Calculated properties

Crystal  Symmetry  Functional  Computed Eg [eV]
Ba₂CN₂BrCl  #1  DD-r²SCANH  6.37